First-principles data

Task: estimate the rVV10 result for PbCdSe2 (P4/mmm).
Answer: lowest zone-center optical phonon frequency (negative if imaginary) 23.70 cm^-1

Task: estimate the GGA-PBE result for SnO2 (P3221).
Answer: lowest zone-center optical phonon frequency (negative if imaginary) 94.30 cm^-1, mean high-frequency relative permittivity 3.651 and direction-averaged n(0) 1.911
In the lab, SnO2 (rutile, P42/mnm) shows an electronic permittivity of 3.9 and a refractive index of 2 (approximate).

Task: estimate the PET-OMAD-S+D3(BJ) (machine-learned potential) result for rutile-type ZnF2 (2.5 GPa).
Answer: lowest zone-center optical phonon frequency (negative if imaginary) -49.79 cm^-1

Task: estimate the GGA-PBE result for PbSiC2 (P3m1) (ε_biax = -1% in the (10-10) plane).
Answer: lowest zone-center optical phonon frequency (negative if imaginary) 135.3 cm^-1

Task: estimate the PET-MAD-S 1.6 (machine-learned potential) result for ordered Sn0.5Ge0.5Te (R-3m).
Answer: lowest zone-center optical phonon frequency (negative if imaginary) -60.42 cm^-1

Task: estimate the PET-OMAD-S (machine-learned potential) result for HfTlAlP2 (P-4m2).
Answer: lowest zone-center optical phonon frequency (negative if imaginary) 50.45 cm^-1

Task: estimate the SevenNet-l3i5 (machine-learned potential) result for BiTaN2Cl2 (Cmmm).
Answer: lowest zone-center optical phonon frequency (negative if imaginary) -76.99 cm^-1

Task: estimate the rev-vdW-DF2 result for hexagonal BN (ε_biax = +1% in the (0001) plane).
Answer: lowest zone-center optical phonon frequency (negative if imaginary) 38.01 cm^-1

Q: What does Stillinger-Weber (force field) give for ordered Cd0.8Zn0.2Te (Cm)?
A: The lowest zone-center optical phonon frequency (negative if imaginary) is 56.62 cm^-1.

Task: estimate the PET-MAD-S 1.6 (machine-learned potential) result for 4H-Ge (P63/mmc).
Answer: lowest zone-center optical phonon frequency (negative if imaginary) 47.82 cm^-1

Task: estimate the MACE-MPA-0+D3(BJ) (machine-learned potential) result for CuPt-ordered InGaP2 (R3m).
Answer: lowest zone-center optical phonon frequency (negative if imaginary) 65.68 cm^-1

Q: What does PET-OMAD-S (machine-learned potential) give for Ge3S2Se (P-3m1)?
A: The lowest zone-center optical phonon frequency (negative if imaginary) is -86.19 cm^-1.

Q: What does SevenNet-l3i5 (machine-learned potential) give for NaBiZr2O6 (P4/mmm)?
A: The lowest zone-center optical phonon frequency (negative if imaginary) is -178.0 cm^-1.

Q: What does PET-OMAD-S (machine-learned potential) give for NbP (P-6m2) (-1.5% biaxial strain in the (10-10) plane)?
A: The lowest zone-center optical phonon frequency (negative if imaginary) is 373.5 cm^-1.

Q: What does PET-OMAD-S+D3(BJ) (machine-learned potential) give for ordered Ge1.5Sn1.5N4 (P-6)?
A: The lowest zone-center optical phonon frequency (negative if imaginary) is -136.0 cm^-1.

Q: What does GGA-PBE give for NaAgSc2Te4 (P4/mmm)?
A: The lowest zone-center optical phonon frequency (negative if imaginary) is -48.60 cm^-1.